Computed values

At the transition-state theory on r2SCAN+rVV10 (no better than guessing on published processes) level, the initial uptake of tetrakis(dimethylamido)hafnium after the inhibitor pyridine (100 Pa; a layer with a one-molecule gap in each cell wherever it stays) on clean (001) surface of C54-phase TiSi2 compared with an amorphous HfO2 surface bearing 6.7 OH/nm² (precursor at 10 Pa) (remark: this method missed its lab check on sticking probabilities; first steps on ideal surfaces, not a film's selectivity; one patch of a glass that a learned potential made; the slab has a lower form; this approach missed its lab check on selectivity; uptake on TiSi2(001) is rough) shows a log10 of the uptake rate on TiSi2(001) over that on HfO2 (150 °C) of -21.9, a log10 of the uptake rate on TiSi2(001) over that on HfO2 (250 °C) of -19.8 and a log10 of the uptake rate on TiSi2(001) over that on HfO2 (350 °C) of -18.4.